Calculations on HfTiB4 (P6/mmm) (+1.2% uniaxial strain along [0001]) with PBEsol yield a lowest optical-branch frequency at the BZ center (negative for an imaginary mode) of 223.5 cm-1.
With SevenNet-l3i5 (machine-learned potential), we obtain for Na4H3F (P4/mmm) a lowest optical-branch frequency at the BZ center (negative for an imaginary mode) of 92.72 cm-1.